orthorhombic antiperovskite Sr3SiO, +6.75% shear, axes [010] and [001] by PBEsol (remark: doubtful: the gap is so narrow that the bands may be inverted) -> hole mass (harmonic mean over directions) 0.156 m_e
RbMgCrBr6 in P312, #149 by r2SCAN -> hole mass (harmonic mean over directions) 3.528 m_e, largest spin moment on one atom 3.040 μB
Al4ZrGeO10 in Amm2, #38 by TASK -> hole mass (harmonic mean over directions) 1.432 m_e
MgCd5ZnTe7 in R3m, #160, -2% [11-20] uniaxial strain by PBEsol -> hole mass (harmonic mean over directions) 0.188 m_e, energy relative to the unstrained cell 1.859 meV/atom, uniaxial stress, positive in tension -0.845 GPa
Rb2SI4 in I4/mmm by LDA (remark: doubtful) -> hole mass (harmonic mean over directions) 4.132 m_e
YCoZn4 in F-43m, #216 by PBEsol -> hole mass (harmonic mean over directions) 0.178 m_e
Cs2GeCl3Br in I4mm, #107, at the lattice parameters of Cs2SnCl3Br by LDA -> hole mass (harmonic mean over directions) 0.298 m_e
C4H8N3O4As in P1, #1, at the lattice parameters of C4H8N3O4P by PBEsol+D3(BJ) -> hole mass (harmonic mean over directions) 5.275 m_e
SnCl3Br in Pmn2_1, #31, 1 GPa by r2SCAN -> hole mass (harmonic mean over directions) 1.911 m_e
MgCdSe2 in P-4m2 by r2SCAN -> hole mass (harmonic mean over directions) 0.445 m_e, shear modulus (Hill average) 16.45 GPa, Young's modulus (Hill average) 44.56 GPa, elastic constant C11 78.58 GPa, elastic constant C12 30.58 GPa
YHCl2 in P63/mmc, +1% uniaxial strain along [1-100], other dimensions held by r²SCAN+D3(BJ) -> hole mass (harmonic mean over directions) 2.131 m_e, energy relative to the unstrained cell 0.697 meV/atom, uniaxial stress, positive in tension 1.127 GPa
MgHg2S3 in Cm, Cm order by LAK -> hole mass (harmonic mean over directions) 0.334 m_e
SrAg2GeS4 in Pmn2_1, #31 by r2SCAN -> hole mass (harmonic mean over directions) 0.877 m_e
AgInTe2 in P2_1, #4 by r2SCAN -> hole mass (harmonic mean over directions) 0.204 m_e, median energy of the optical transitions 3.468 eV, energy relative to the Pna21 order 31.36 meV/atom
LiS in P6_3/mmc, #194, under biaxial strain of +1.5% in the (0001) plane by PBEsol -> hole mass (harmonic mean over directions) 0.790 m_e, energy relative to the unstrained cell 1.995 meV/atom, mean in-plane stress, positive in tension 1.503 GPa
NaClF in I4/mmm, #139, under biaxial strain of +1.6% in the (110) plane by mBEEF -> hole mass (harmonic mean over directions) 1.936 m_e
C54H58Ge2 in P-1, #2 by MGGAC (remark: doubtful) -> hole mass (harmonic mean over directions) 1.637 m_e
MgCd2Zn3Te6 in Cm by r2SCAN -> hole mass (harmonic mean over directions) 0.270 m_e
KAg3CdC6N6 in P312, +0.5% biaxial strain in the (0001) plane by r2SCAN -> hole mass (harmonic mean over directions) 0.914 m_e, energy relative to the unstrained cell -0.070 meV/atom, mean in-plane stress, positive in tension 0.076 GPa
Li2SrGeS3Se in Cm, #8, at the lattice parameters of Li2BaGeS3Se by PBEsol -> hole mass (harmonic mean over directions) 0.815 m_e
Sr2CaZr3O9 in Pm, #6 by LDA (remark: doubtful) -> hole mass (harmonic mean over directions) 2.801 m_e
Hf2ZrTiO8 in C2/m, #12, (001) plane strained biaxially by +1.5%, remaining dimensions unchanged by r2SCAN -> hole mass (harmonic mean over directions) 2.145 m_e, energy relative to the unstrained cell 8.499 meV/atom, mean in-plane stress, positive in tension 7.718 GPa
Ga3N2Sb in R32, #155 by rVV10 -> hole mass (harmonic mean over directions) 1.787 m_e
CdZn3S2Te2 in R3m, #160 by r2SCAN (remark: doubtful: the gap is so narrow that the bands may be inverted) -> hole mass (harmonic mean over directions) 0.255 m_e